Computed values

Task: estimate the HSE06 result for Zn on Si's site next to Zn on Si's site in diamond cubic Si (Fd-3m) (charge +1, spin 1/2, about C2h symmetry, nucleus: Si with 4 Si at 2.34 to 2.36 Å, 2.34 Å from the atom with the most spin, mean of 4 alike) (remark: probably depends on the cell's size; sensitive to the k-mesh; the isotropic part lacks core polarization).
Answer: principal ²⁹Si hyperfine value (smallest in size) -0.41 MHz, principal ²⁹Si hyperfine value (middle in size) 5.13 MHz and principal ²⁹Si hyperfine value (largest in size) 5.69 MHz

Q: What does HSE06 give for Si on N's site next to a vacancy of N in beta-Si3N4 (P63/m) (charge -3, spin 1/2, on the N site with 3 Si at a mean 1.74 Å and the N site with 3 Si at a mean 1.74 Å, about C1 symmetry, nucleus: Si with 3 Si at 2.18 to 2.20 Å, part of the defect, 3.39 Å from the atom with the most spin) (remark: the isotropic part lacks core polarization)?
A: The principal ²⁹Si hyperfine value (smallest in size) is 18.2 MHz, the principal ²⁹Si hyperfine value (middle in size) is 19.8 MHz and the principal ²⁹Si hyperfine value (largest in size) is 26.7 MHz.